At the DFT (r2SCAN) level, CeEuN₂ (R3̄m) shows a field gradient Vzz (Eu) of -5.30 ×10²¹ V/m², a field gradient's asymmetry (Eu) of 0.00, a quadrupole coupling size (Eu) of 116 MHz, a highest NQR line (Eu) of 34.7 MHz, a field gradient Vzz (N) of 0.44 ×10²¹ V/m² and a field gradient's asymmetry (N) of 0.00.

According to DFT (r2SCAN), V₂MnCo₉ (P4/mmm) has a field gradient Vzz (V) of -0.22 ×10²¹ V/m², a field gradient's asymmetry (V) of 0.00, a quadrupole coupling size (V) of 0.273 MHz, a highest NQR line (V) of 0.058 MHz, a field gradient Vzz (Mn) of 0.71 ×10²¹ V/m² and a field gradient's asymmetry (Mn) of 0.00.